Simulation summary

## HfZrTi2O8 (space group Pmmm)
SCAN results
remark: doubtful: it includes the strain energy of another functional's geometry
energy relative to the composition-weighted average of HfTiO4 and ZrTiO4 in their Pmmm forms: 0.715 meV per atom